Computed values

HCOOH adsorbed on the Ru (10-11) facet by detailed balance with unit sticking on rev-vdW-DF2 (remark: this method missed its lab check on binding energies) => lg(k_des/s⁻¹) at T = 200 °C 6.8, lg(k_des/s⁻¹) at T = 300 °C 8.7, lg(k_des/s⁻¹) at T = 400 °C 10.1